DFT results

## B3P2N in P3m1
r²SCAN+SOC results
ΔE_f: -0.34 eV per atom

## TaPt2Al in P4/mmm
PBEsol results
DOS near E_F (about ±0.2 eV): 0.645 states/eV per atom
average v_F: 4.552 10⁵ m/s
G_VRH: 70.40 GPa
Young's modulus E in the Hill approximation: 191.9 GPa
elastic tensor component C11: 293.2 GPa
elastic tensor component C12: 182.6 GPa

## ZrTiW4Mo6 in C2/m
PET-OMat-S (machine-learned potential) results
remark: without LO-TO splitting
highest phonon wavenumber at q = 0 (without LO–TO splitting): 278 cm⁻¹

## Cs2SnBr2Cl2I2 in Fmmm
HSE06 results
remark: doubtful: it includes the strain energy of another functional's geometry
mixing enthalpy with respect to I4/mmm Cs2SnBr4I2 and I4/mmm Cs2SnCl4I2: 1.796 meV/atom

## Mg7Se6Te in R3m
HSE06 results
average electron effective mass: 0.21 m_e

## GeSn10C in P3m1
r²SCAN+SOC results
atomic volume: 31.0 Å³ per atom

## Ti2Cu4Ni2B in I4/mmm
r2SCAN results
ΔE_f: -0.01 eV per atom

## BeMgCd2Se4 in P-42m
HSE06 results
theoretical band gap E_g: 2.48 eV

## Be3HgTe4 in P-43m
HSE06 results
theoretical band gap E_g: 1.71 eV

## wurtzite zinc oxide, (10-10) in-plane biaxial strain of -2%
PBEsol+U results
strain-induced change in total energy: 6.392 meV/atom
half-trace of the in-plane stress tensor (compression negative): -4.379 GPa

## NiSn in P21/m, on the lattice of CuSn
SevenNet-l3i5 (machine-learned potential) results
lowest optical-branch frequency at the BZ center (negative for an imaginary mode): 11.17 cm⁻¹

## Pd3FeCu2 in P4/mmm
HSE06 results
magnetic moment: 0.70 μ_B/atom